We ran HSE on WTi3N4 (space group #156) and found that its DOS within ~0.2 eV of EF is 0.482 states/eV per atom, its G_VRH is 22.45 GPa, its aggregate Young's modulus Y (VRH) is 65.28 GPa, its second-order elastic constant C11 is 288.4 GPa, its second-order elastic constant C12 is 191.8 GPa and its second-order elastic constant C13 is 205.1 GPa.